| Compound | Space group | measured | Method | Remark | Magnetic moment [μB per atom] |
|---|---|---|---|---|---|
| Mn5O9 | No. 12 | - | r2SCAN+U | the magnetic order is undecided | 0.79 |
| K2IrCl6 | Fm-3m | - | r2SCAN+rVV10 | - | 0.11 |
| Li3GdF6 | P4/nmm | - | r2SCAN+rVV10 | the magnetic order is undecided | 0.70 |
| Cr5MnAs2 | No. 115 | - | PBE | - | 0.09 |
| NO3Br | P212121 | - | r2SCAN+rVV10 | - | 0.00 |
| Ni6Cd2B | No. 225 | - | PBEsol | - | 0.00 |
| diamond-cubic Ge | - | - | r2SCAN+rVV10 | - | 0.00 |
| CsAuHg | P4/nmm | - | r2SCAN | - | 0.00 |
| Li2Zn3O4 | P-4m2 | - | r2SCAN | - | 0.00 |
| Pb2HgF6 | P21/c | - | PBEsol | - | 0.00 |
| Hg2SO4 | No. 13 | - | r2SCAN | - | 0.00 |
| BeSiO3 | No. 72 | - | r2SCAN | - | 0.00 |
| LaTi2PtAl5 | P4mm | - | r2SCAN | - | 0.03 |
| MnV2O4 | Fd-3m | saturation moment per atom 0.3 μB (spinel, 4.2 K) | r2SCAN | the magnetic order is undecided | 0.43 |
| V2OsB2 | No. 127 | - | PBE | - | 0.00 |
| RbF·H2O | No. 44 | - | r2SCAN+rVV10 | - | 0.00 |
| CoPd2H2 | I4/mmm | - | PBE | - | 0.00 |
| TaNbReB | Amm2 | - | PBE | - | 0.00 |
| Na4SnSe4 | No. 114 | - | r2SCAN | - | 0.00 |
| KMgSb | P4/nmm | - | HSEsol | - | 0.00 |
| Pt4B3 | R3m | - | r2SCAN | - | 0.00 |
| Rb2LiTlF6 | No. 225 | - | r2SCAN | - | 0.00 |
| HgZn2WN4 | No. 31 | - | r2SCAN | - | 0.00 |
| LiSc2NbO6 | R3 | - | r2SCAN | - | 0.00 |